Crystal, Space group, Functional, Crystal density [g/cm3], Energy above the lowest-energy combination of other phases [meV/atom], Cohesive energy Ec [eV atom⁻¹]
RbLiBeF4, P31c, DFT-r2SCAN, 2.93, -5, 4.71